According to PBEsol, randomly placed Co atoms on Si sites in CoSi in P213 (6.2 per 100 lattice sites, or 12% of the Si sites, begun with parallel moments) has an approximate Co share of the projected DOS at the Fermi level of 97 % and an approximate Si share of the projected DOS at the Fermi level of 3 %.
At the r²SCAN on PBEsol geometries level, H atoms dispersed at random in the lattice interstices of Mo in Im-3m, cubic (c = 3.0/100 per lattice site) shows an approximate Mo share of the projected DOS at the Fermi level of 100 % and an approximate H share of the projected DOS at the Fermi level of 0.0 %.
At the r²SCAN on PBEsol geometries level, antisite disorder in NiAl in Pm-3m (long-range order parameter 0.75, where 1 is ordered and 0 random) shows an approximate Ni share of the projected DOS at the Fermi level of 92 % and an approximate Al share of the projected DOS at the Fermi level of 8 %.
According to r²SCAN on PBEsol geometries, structurally amorphous Pt2Si (structure obtained by quenching the liquid) (remark: even the perfect host changes shape in PBEsol, so it may not keep this structure; a learned potential made the glass) has an approximate Pt share of the PDOS at E_F of 90 % and an approximate Si share of the PDOS at E_F of 10 %.
According to r²SCAN on PBEsol geometries, N atoms dispersed at random in the lattice interstices of WSi2 in I4/mmm, tetragonal (c = 12.2/100 per lattice site) (remark: a cell changed shape, which a film might not allow) has an approximate W share of the projected DOS at the Fermi level of 81 %, an approximate Si share of the projected DOS at the Fermi level of 14 % and an approximate N share of the projected DOS at the Fermi level of 5 %.
At the r²SCAN on PBEsol geometries level, carbon atoms randomly occupying silicon lattice sites in TiSi2 in Fddd, orthorhombic (defect-to-lattice-site ratio 6.2:100, corresponding to 9% of the silicon positions) shows an approximate Ti share of the projected DOS at the Fermi level of 81 %, an approximate Si share of the projected DOS at the Fermi level of 17 % and an approximate C share of the projected DOS at the Fermi level of 2 %.
According to r²SCAN on PBEsol geometries, site-exchange disorder in TiAl in P4/mmm, tetragonal (long-range order parameter S = 0.90, with 1 fully ordered and 0 fully disordered) has an approximate Ti share of the projected DOS at the Fermi level of 98 % and an approximate Al share of the projected DOS at the Fermi level of 2 %.
According to r²SCAN on PBEsol geometries, N atoms dispersed at random in the lattice interstices of Ti in P63/mmc, hexagonal (c = 12.0/100 per lattice site) has an approximate Ti share of the projected DOS at the Fermi level of 100 % and an approximate N share of the projected DOS at the Fermi level of 0.0 %.
According to r²SCAN on PBEsol geometries, structurally amorphous Mo30Si45N25 (structure obtained by quenching the liquid) (remark: a learned potential made the glass) has an approximate Mo share of the PDOS at E_F of 86 %, an approximate Si share of the PDOS at E_F of 9 % and an approximate N share of the PDOS at E_F of 5 %.
According to r²SCAN on PBEsol geometries, phosphorus atoms randomly occupying tungsten lattice sites in W in Im-3m, cubic (c = 3.0/100 per lattice site) has an approximate W share of the projected DOS at the Fermi level of 99 % and an approximate P share of the projected DOS at the Fermi level of 1 %.
According to r²SCAN on PBEsol geometries, Al lattice sites left vacant at random in Al3Lu in Pm-3m, cubic (defect-to-lattice-site ratio 5.8:100, corresponding to 8% of the aluminum positions) has an approximate Lu share of the projected DOS at the Fermi level of 67 % and an approximate Al share of the projected DOS at the Fermi level of 33 %.
According to r²SCAN on PBEsol geometries, site-exchange disorder in Ru2Al3 in I4/mmm, tetragonal (long-range order parameter S = 0.00, with 1 fully ordered and 0 fully disordered) (remark: run without spin, though such a defect may be magnetic; the lattice partly rebuilt itself on relaxing; a cell changed shape, which a film might not allow) has an approximate Al share of the projected DOS at the Fermi level of 5 % and an approximate Ru share of the projected DOS at the Fermi level of 95 %.